Task: estimate the HSE06 on r2SCAN+rVV10 geometries result for rocksalt CaO with 8 Ca replaced by Ba in a supercell of 16 formula units (SG P1, 1 SQS cell, unstressed) (remark: not checked against measurements).
Answer: calculated electronic band gap 3.91 eV

Task: estimate the HSE06 on r2SCAN+rVV10 geometries result for t-HfO<sub>2</sub>:Ho (P42/nmc) with 18.8% Ho on the cation sublattice and 4.69% charge-compensating V_O on the O sublattice (fully relaxed, single Hf<sub>26</sub>Ho<sub>6</sub>O<sub>61</sub> SQS) (remark: not checked against measurements; the tetragonal cell is distorted, and is tetragonal only on average; nearer to cubic than to tetragonal; 4f levels left out).
Answer: calculated electronic band gap (counting any defect levels) 5.86 eV

Q: What does r2SCAN+rVV10 give for centrosymmetric tetragonal P42/nmc Hf<sub>0.5</sub>Zr<sub>0.5</sub>O<sub>2</sub> with Se on 1.56% of the anion positions (fully relaxed, single Hf<sub>16</sub>Zr<sub>16</sub>O<sub>63</sub>Se SQS) (remark: not checked against measurements; the tetragonal cell is distorted, and is tetragonal only on average)?
A: The calculated electronic band gap (counting any defect levels) is 3.72 eV.

Q: What does HSE06 on r2SCAN+rVV10 geometries give for layered hexagonal (held flat) GaN with Ca on 16.7% of the cation sites and Hf on 16.7% of the cation sites (clamped to the wurtzite phase's (0001) plane at -2% biaxial strain, one quasi-random Ga32Ca8Hf8N48 cell) (remark: this method missed its lab check)?
A: The calculated electronic band gap (counting any defect levels) is 2.59 eV.

Task: estimate the rev-vdW-DF2 with spin-orbit coupling result for a bilayer of GaSe-type GaInTe2 (Te-In-Ga-Te from the bottom) on GaSe-type GaInTe2 (Te-Ga-In-Te from the bottom) in AbbA BccB stacking (anion positions in capital letters, lowest atomic plane first) (remark: not checked against measurements).
Answer: calculated electronic band gap 0.71 eV

Task: estimate the r2SCAN+rVV10 result for Pca2_1 ZrO<sub>2</sub>:(La,Sc) with 6.25% La and 6.25% Sc on the cation sublattice and 3.12% charge-compensating V_O on the O sublattice (fully relaxed, single Zr<sub>28</sub>La<sub>2</sub>Sc<sub>2</sub>O<sub>62</sub> SQS) (remark: not checked against measurements; a more distorted form of the stress-free polar phase is lower).
Answer: calculated electronic band gap (counting any defect levels) 3.82 eV

Q: What does HSE06 on r2SCAN+rVV10 geometries give for polar orthorhombic (Pca21) Hf<sub>0.5</sub>Zr<sub>0.5</sub>O<sub>2</sub> with Sn on 6.25% of the cation sites (coherent with the (111) plane of the polar phase at -2% biaxial strain, in its own most stable orientation, one SQS supercell (Hf<sub>15</sub>Zr<sub>15</sub>Sn<sub>2</sub>O<sub>64</sub>)) (remark: not checked against measurements)?
A: The calculated electronic band gap (counting any defect levels) is 5.53 eV.

Q: What does HSE06 on r2SCAN+rVV10 geometries give for layered hexagonal (held flat) AlN with Sr on 4.17% of the cation sites and Zr on 4.17% of the cation sites (stress-free, one quasi-random Al44Sr2Zr2N48 cell) (remark: this method missed its lab check)?
A: The calculated electronic band gap (counting any defect levels) is 3.48 eV.

Q: What does optB86b-vdW give for a bilayer of SnSSe (Se-Sn-S from the bottom) on ZrS2 in AbC BaC stacking (sites lettered from the bottom, anions in capitals, strained to a common lattice) (remark: not checked against measurements)?
A: The calculated electronic band gap is 0.56 eV.

Task: estimate the HSE06 on r2SCAN+rVV10 geometries result for wurtzite-structure ZnO containing 16.7 at.% lithium and 16.7 at.% indium relative to total cations (zero stress, single Zn<sub>32</sub>Li<sub>8</sub>In<sub>8</sub>O<sub>48</sub> SQS, lowest-energy unconstrained switching path found, 48 f.u. reversed).
Answer: calculated electronic band gap (at the transition state) 1.96 eV

Q: What does HSE06 on r2SCAN+rVV10 geometries give for polar orthorhombic (Pca21) Hf<sub>0.25</sub>Zr<sub>0.75</sub>O<sub>2</sub> with Ti on 6.25% of the cation sites (zero stress, single Zr<sub>23</sub>Hf<sub>7</sub>Ti<sub>2</sub>O<sub>64</sub> SQS, lowest-energy unconstrained switching path found, 32 f.u. reversed) (remark: the saddle is unconfirmed)?
A: The calculated electronic band gap (at the transition state) is 5.01 eV.

Q: What does HSE06 give for polar Pca2₁ Hf<sub>0.5</sub>Zr<sub>0.5</sub>O<sub>2</sub> with cation-site Sc and anion-site Cl fractions of 6.25% and 3.12% respectively (fully relaxed, single Hf<sub>15</sub>Zr<sub>15</sub>Sc<sub>2</sub>O<sub>62</sub>Cl<sub>2</sub> SQS) (remark: not checked against measurements)?
A: The calculated electronic band gap (counting any defect levels) is 5.54 eV.

Q: What does HSE06 on r2SCAN+rVV10 geometries give for Ga-substituted ZnO in the rocksalt structure (cation-site occupancy: 12.5% Ga, 6.25% compensating vacancies) (fully relaxed, single Zn<sub>39</sub>Ga<sub>6</sub>O<sub>48</sub> SQS) (remark: this method missed its lab check)?
A: The calculated electronic band gap (counting any defect levels) is 2.87 eV.

Q: What does HSE06 on r2SCAN+rVV10 geometries give for 6L WSe<sub>2</sub> with layer sequence AbA–BcB–AbA–CaC–BcB–CaC (bottom to top) (anion positions in capital letters, lowest atomic plane first) (remark: not checked against measurements)?
A: The calculated electronic band gap is 1.58 eV.

Q: What does HSE06 give for tetragonal HfO<sub>2</sub> in P42/nmc with Sr at 3.12% of the cation sites, compensating O vacancies at 1.56% and non-compensating O vacancies at 3.12% of the O sites (fully relaxed, single Hf<sub>31</sub>SrO<sub>61</sub> SQS) (remark: not checked against measurements; the tetragonal cell is distorted, and is tetragonal only on average)?
A: The calculated electronic band gap (counting any defect levels) is 1.79 eV.

Q: What does HSE06 on r2SCAN+rVV10 geometries give for wurtzite ZnO with Na on 16.7% of the cation sites and Ga on 16.7% of the cation sites (stress-free, one quasi-random Zn32Na8Ga8O48 cell, lowest unconstrained path found for polarization reversal in 48 formula units)?
A: The calculated electronic band gap (at the transition state) is 2.10 eV.

Task: estimate the HSE06 on r2SCAN+rVV10 geometries result for rock salt ZnO with Se on 8.33% of the anion sites (variable-cell relaxation to zero stress, Zn<sub>48</sub>O<sub>44</sub>Se<sub>4</sub> supercell) (remark: this method missed its lab check).
Answer: calculated electronic band gap (counting any defect levels) 2.03 eV

Q: What does r2SCAN+rVV10 give for layered hexagonal phase of Al<sub>0.75</sub>Sc<sub>0.25</sub>N with zirconium on 6.25% of the cation sites and a compensating cation-vacancy concentration of 2.08% of those sites, constrained to stay flat (on a wurtzite-phase (0001) template at +1% epitaxial strain, single quasirandom Al<sub>32</sub>Sc<sub>12</sub>Zr<sub>3</sub>N<sub>48</sub> supercell) (remark: the same calculation in HSE06 missed its lab check)?
A: The calculated electronic band gap (counting any defect levels) is 1.90 eV.

Q: What does HSE06 on r2SCAN+rVV10 geometries give for polar orthorhombic (Pca21) ZrO<sub>2</sub> with Mg on 6.25% of the cation sites and W on 6.25% of the cation sites (unstressed, one Zr<sub>28</sub>Mg<sub>2</sub>W<sub>2</sub>O<sub>64</sub> SQS, uniform polarization inversion, polar → tetragonal → reversed polar)?
A: The calculated electronic band gap (at the transition state) is 4.29 eV.

Q: What does DD-PBE0 on r2SCAN+rVV10 geometries give for zinc- and antimony-doped TiO<sub>2</sub> anatase (1 Zn and 2 Sb in place of titanium in 16 formula units) (most stable configuration found, fully relaxed cell, C2 symmetry) (remark: not checked against measurements)?
A: The calculated electronic band gap is 3.75 eV.

Task: estimate the HSE06 on r2SCAN+rVV10 geometries result for layered hexagonal (held flat) AlN with O on 6.25% of the anion sites and compensating vacancies on 2.08% of the cation sites (clamped to the wurtzite phase's (0001) plane at +2% biaxial strain, Al47N45O3 cell) (remark: this method missed its lab check).
Answer: calculated electronic band gap (counting any defect levels) 4.94 eV

Task: estimate the HSE06 on r2SCAN+rVV10 geometries result for a rocksalt-structured MgO/CaO superlattice with (111) interfaces (alternating 3 and 1 cation layers, stress-free, space group R-3m) (remark: not checked against measurements).
Answer: calculated electronic band gap 6.10 eV

Q: What does r²SCAN give for antipolar orthorhombic Pbca ZrO<sub>2</sub> with a titanium cation fraction of 12.5% (coherent with the (001) plane of the polar phase at +2% biaxial strain, in its own most stable orientation, one SQS supercell (Zr<sub>28</sub>Ti<sub>4</sub>O<sub>64</sub>)) (remark: not checked against measurements)?
A: The calculated electronic band gap (counting any defect levels) is 3.27 eV.

Q: What does HSE06 give for wurtzite ZnO with 16.7% Co on the cation sublattice (fully relaxed, single Zn<sub>40</sub>Co<sub>8</sub>O<sub>48</sub> SQS) (remark: this method missed its lab check; an electronic state is unsure)?
A: The calculated electronic band gap (counting any defect levels) is 1.92 eV.

Q: What does r²SCAN give for layered hexagonal phase of Zn<sub>0.67</sub>Mg<sub>0.33</sub>O with lanthanum on 12.5% of the cation sites and a compensating cation-vacancy concentration of 6.25% of those sites, constrained to stay flat (fully relaxed, single Zn<sub>23</sub>Mg<sub>16</sub>La<sub>6</sub>O<sub>48</sub> SQS) (remark: the same calculation in HSE06 missed its lab check)?
A: The calculated electronic band gap (counting any defect levels) is 2.10 eV.

Q: What does r2SCAN+rVV10 give for a bilayer of GaSe-type Ga2SeTe (Se-Ga-Ga-Te from the bottom) in AbbA CbbC stacking (sites lettered from the bottom, anions in capitals) (remark: not checked against measurements)?
A: The calculated electronic band gap is 1.36 eV.

Q: What does HSE06 on r2SCAN+rVV10 geometries give for polar o-Hf<sub>0.75</sub>Zr<sub>0.25</sub>O<sub>2</sub> with 3.12% of the cations replaced by Ba and 1.56% of the O sites left vacant as compensation (fully relaxed, single Hf<sub>23</sub>Zr<sub>8</sub>BaO<sub>63</sub> SQS) (remark: not checked against measurements)?
A: The calculated electronic band gap (counting any defect levels) is 5.36 eV.

Task: estimate the HSE06 on r2SCAN+rVV10 geometries result for a (110) superlattice composed of the perovskites SrZrO<sub>3</sub> and BaZrO<sub>3</sub> (alternating 1 and 1 cation layers, stress-free, space group P42/nmc) (remark: not checked against measurements).
Answer: calculated electronic band gap 4.97 eV

Task: estimate the HSE06 on r2SCAN+rVV10 geometries result for polar orthorhombic (Pca21) Hf0.5Zr0.5O2 ((101) film at +1% biaxial strain, one quasi-random Hf16Zr16O64 cell, uniform polarization reversal through the tetragonal structure).
Answer: calculated electronic band gap (at the transition state) 5.97 eV

Q: What does r2SCAN+rVV10 give for perovskite SrHfO3 with 1 In for Hf and 1 interstitial H in 8 formula units (lowest arrangement found, stress-free, space group P1) (remark: not checked against measurements)?
A: The calculated electronic band gap is 4.54 eV.

Q: What does HSE06 on r2SCAN+rVV10 geometries give for wurtzite-structure AlN containing 8.33 at.% boron and 8.33 at.% yttrium relative to total cations (zero stress, single Al<sub>40</sub>B<sub>4</sub>Y<sub>4</sub>N<sub>48</sub> SQS, lowest-energy unconstrained switching path found, 48 f.u. reversed)?
A: The calculated electronic band gap (at the transition state) is 4.14 eV.

Q: What does optB86b-vdW give for a bilayer of MoSiGeN4 (N-Ge-N-Mo-N-Si-N from the bottom) on WSi2N4 in AbBcBbA CbBaBbC stacking (sites lettered from the bottom, anions in capitals, strained to a common lattice) (remark: not checked against measurements)?
A: The calculated electronic band gap is 0.79 eV.